Simulation summary

With r²SCAN+rVV10 with independent particles and G0W0's gap, at 230 nm, we obtain for aluminum oxychloride (AlOCl) (Pca21, No. 29) a birefringence at 230 nm (if below the direct band gap) of 0.081 and a real part of the refractive index at 230 nm (provided the direct gap exceeds the photon energy) of 1.63.

Calculations on arsenic dioxide (AsO2) (Pnma, No. 62) with r²SCAN with independent particles and G0W0's gap, at 230 nm yield a birefringence at 230 nm (if below the direct band gap) of 0.039 and a real part of the refractive index at 230 nm (provided the direct gap exceeds the photon energy) of 1.96.